[MACE-MPA-0 (machine-learned potential)] CdHg6Se2Te5 (R3m): modulus of rigidity (Hill average) = 13.60 GPa, E_VRH = 36.32 GPa, elastic stiffness constant C11 = 60.26 GPa, elastic stiffness constant C12 = 27.99 GPa, elastic stiffness constant C13 = 22.83 GPa, elastic stiffness constant C33 = 63.92 GPa
[PBEsol] Ge₂SeTe (Cm): modulus of rigidity (Hill average) = 34.37 GPa, E_VRH = 82.86 GPa, polycrystalline Poisson's ratio ν (Hill average) = 0.205, speed of sound (longitudinal, polycrystalline) = 3.888 km/s, transverse wave speed cT in a polycrystalline solid = 2.367 km/s
[PET-OMAD-S (machine-learned potential)] Se₃Te₅ (Pm3̄m): modulus of rigidity (Hill average) = 15.29 GPa, E_VRH = 42.76 GPa, elastic stiffness constant C11 = 122.2 GPa, elastic stiffness constant C12 = 43.71 GPa, elastic stiffness constant C44 = 7.14 GPa, highest Gamma-point phonon wavenumber of the calculated cell = 172.0 1/cm
[PET-OMat-S (machine-learned potential)] Ru2CoPtAl4 (P4/mmm): modulus of rigidity (Hill average) = 95.41 GPa, E_VRH = 244.3 GPa, elastic stiffness constant C11 = 276.6 GPa, elastic stiffness constant C12 = 144.1 GPa, elastic stiffness constant C13 = 125.2 GPa, elastic stiffness constant C33 = 326.0 GPa
[PET-OMat-S (machine-learned potential)] C₂GeSi₈Sn (Cm): modulus of rigidity (Hill average) = 51.27 GPa, E_VRH = 129.1 GPa, highest Gamma-point phonon wavenumber of the calculated cell = 655.7 1/cm, polycrystalline Poisson's ratio ν (Hill average) = 0.259, Vickers hardness predicted by an empirical model = 7.741 GPa, speed of sound (longitudinal, polycrystalline) = 6.767 km/s
[EAM (force field)] Co₂CuPt (Pmmm): modulus of rigidity (Hill average) = 53.02 GPa, E_VRH = 144.6 GPa, polycrystalline Poisson's ratio ν (Hill average) = 0.363, speed of sound (longitudinal, polycrystalline) = 4.338 km/s, transverse wave speed cT in a polycrystalline solid = 2.011 km/s, Debye temperature ΘD from the average sound velocity = 295.2 K
[bond-order (force field)] Cd2ZnTe3 (Cmc21): modulus of rigidity (Hill average) = 19.72 GPa, E_VRH = 51.28 GPa, polycrystalline Poisson's ratio ν (Hill average) = 0.300, speed of sound (longitudinal, polycrystalline) = 3.429 km/s, transverse wave speed cT in a polycrystalline solid = 1.831 km/s, Debye temperature ΘD from the average sound velocity = 192.5 K
[SevenNet-0 (machine-learned potential)] CoCuSi₄ (R3̄m) (remark: doubtful: it relaxed to a cell whose proportions differ from the given one's by over 8%): modulus of rigidity (Hill average) = 21.50 GPa, E_VRH = 61.34 GPa, elastic stiffness constant C11 = 171.8 GPa, elastic stiffness constant C12 = 122.1 GPa, elastic stiffness constant C13 = 120.3 GPa, elastic stiffness constant C33 = 179.1 GPa
[PBEsol] GeSi₉Sn₂ (Cm): modulus of rigidity (Hill average) = 50.82 GPa, E_VRH = 125.5 GPa, highest Gamma-point phonon wavenumber of the calculated cell = 468.8 1/cm, mixing enthalpy with respect to R3m GeSi₃ and R3m SnSi₃ = 0.010 meV per atom, polycrystalline Poisson's ratio ν (Hill average) = 0.234, Vickers hardness predicted by an empirical model = 7.674 GPa
[PET-MAD-S 1.6 (machine-learned potential)] Ag2CuSn (P21/m): modulus of rigidity (Hill average) = 21.53 GPa, E_VRH = 59.71 GPa, polycrystalline Poisson's ratio ν (Hill average) = 0.386, speed of sound (longitudinal, polycrystalline) = 3.490 km/s, transverse wave speed cT in a polycrystalline solid = 1.502 km/s, Debye temperature ΘD from the average sound velocity = 195.3 K
[MACE-MPA-0+D3(BJ) (machine-learned potential)] HgZn3S2Te2 (Cm): modulus of rigidity (Hill average) = 15.16 GPa, E_VRH = 41.23 GPa, polycrystalline Poisson's ratio ν (Hill average) = 0.360
[MACE-MPA-0 (machine-learned potential)] Cd₅S₂Se₄Zn (R3): modulus of rigidity (Hill average) = 15.60 GPa, E_VRH = 41.94 GPa, elastic stiffness constant C11 = 66.23 GPa, elastic stiffness constant C12 = 37.85 GPa, elastic stiffness constant C13 = 28.64 GPa, elastic stiffness constant C33 = 80.64 GPa
[rigid-ion Morse (force field)] O₄SiSn (Cmmm): modulus of rigidity (Hill average) = 118.3 GPa, E_VRH = 308.1 GPa
[Stillinger-Weber (force field)] Cd₃Hg₃S₃Se₂Te (P31m): modulus of rigidity (Hill average) = 25.74 GPa, E_VRH = 67.13 GPa, highest Gamma-point phonon wavenumber of the calculated cell = 339.4 1/cm, mixing enthalpy with respect to P3m1 CdHgSTe and P3m1 CdHgSSe = -0.842 meV per atom, polycrystalline Poisson's ratio ν (Hill average) = 0.304, speed of sound (longitudinal, polycrystalline) = 3.692 km/s
[PET-MAD-S 1.6 (machine-learned potential)] Al₂CTe (R3m): modulus of rigidity (Hill average) = 48.32 GPa, E_VRH = 119.0 GPa, elastic stiffness constant C11 = 169.5 GPa, elastic stiffness constant C12 = 35.33 GPa, elastic stiffness constant C13 = 32.16 GPa, elastic stiffness constant C33 = 132.6 GPa
[r2SCAN] Al₃InO₆ (R3): modulus of rigidity (Hill average) = 123.9 GPa, E_VRH = 314.1 GPa, elastic stiffness constant C11 = 432.8 GPa, elastic stiffness constant C12 = 168.8 GPa, elastic stiffness constant C13 = 113.8 GPa, elastic stiffness constant C33 = 382.3 GPa
[PET-OMAD-S (machine-learned potential)] TaNbN (P3m1): modulus of rigidity (Hill average) = 88.68 GPa, E_VRH = 237.4 GPa, elastic stiffness constant C11 = 381.6 GPa, elastic stiffness constant C12 = 150.1 GPa, elastic stiffness constant C13 = 188.8 GPa, elastic stiffness constant C33 = 395.7 GPa
[MACE-MPA-0+D3(BJ) (machine-learned potential)] Sb₄Se₃Te₃ (Pm): modulus of rigidity (Hill average) = 17.11 GPa, E_VRH = 44.10 GPa, polycrystalline Poisson's ratio ν (Hill average) = 0.289
[PET-OMAD-S (machine-learned potential)] Ag₅Li₂ (C2/m): modulus of rigidity (Hill average) = 29.98 GPa, E_VRH = 78.24 GPa
[PET-OMAD-S (machine-learned potential)] C₃NTi₄ (Pm3̄m): modulus of rigidity (Hill average) = 167.4 GPa, E_VRH = 414.1 GPa, highest Gamma-point phonon wavenumber of the calculated cell = 610.0 1/cm, mixing enthalpy with respect to Fm3̄m TiN and Fm3̄m TiC = -40.33 meV per atom, polycrystalline Poisson's ratio ν (Hill average) = 0.237, speed of sound (longitudinal, polycrystalline) = 9.701 km/s
[Stillinger-Weber (force field)] SeTe₃Zn₄ (P4̄3m): modulus of rigidity (Hill average) = 25.79 GPa, E_VRH = 68.26 GPa, elastic stiffness constant C11 = 91.54 GPa, elastic stiffness constant C12 = 50.93 GPa, elastic stiffness constant C44 = 30.25 GPa, polycrystalline Poisson's ratio ν (Hill average) = 0.324
[PET-MAD-S 1.6 (machine-learned potential)] S₃Se₂Te₃Zn₈ (Pm): modulus of rigidity (Hill average) = 28.91 GPa, E_VRH = 74.55 GPa, highest Gamma-point phonon wavenumber of the calculated cell = 293.3 1/cm, mixing enthalpy with respect to R3m Zn₄SeTe₃ and R3m Zn₄SeS₃ = 33.70 meV per atom, polycrystalline Poisson's ratio ν (Hill average) = 0.289, speed of sound (longitudinal, polycrystalline) = 4.367 km/s
[r2SCAN] BST50 (BaSrTi₂O₆) (Fm3̄m): modulus of rigidity (Hill average) = 120.6 GPa, E_VRH = 297.2 GPa, polycrystalline Poisson's ratio ν (Hill average) = 0.232, speed of sound (longitudinal, polycrystalline) = 7.854 km/s, transverse wave speed cT in a polycrystalline solid = 4.639 km/s, Debye temperature ΘD from the average sound velocity = 662.1 K
[PET-OMAD-S (machine-learned potential)] AlAs₂Ga₂InSb₂ (Pm): modulus of rigidity (Hill average) = 27.08 GPa, E_VRH = 69.54 GPa, highest Gamma-point phonon wavenumber of the calculated cell = 327.3 1/cm, mixing enthalpy with respect to Pm InGa₃As₂Sb₂ and Pm InAl₃As₂Sb₂ = 1.706 meV per atom